Q: What does r²SCAN give for Pt4AlSi (P4/mmm) (remark: metallic, and in good metals electrons carry most of the heat)?
A: The bulk over shear modulus is 2.76, the longitudinal sound speed is 4.61 km/s, the transverse sound speed is 2.28 km/s, the mean sound speed is 2.56 km/s, the Debye temperature is 304 K and the minimum lattice thermal conductivity is 0.81 W/(m K).

Q: What does r²SCAN give for Sr2LaNbN4 (Pmn2_1)?
A: The bulk over shear modulus is 5.66, the longitudinal sound speed is 4.56 km/s, the transverse sound speed is 1.73 km/s, the mean sound speed is 1.96 km/s, the Debye temperature is 217 K and the minimum lattice thermal conductivity is 0.62 W/(m K).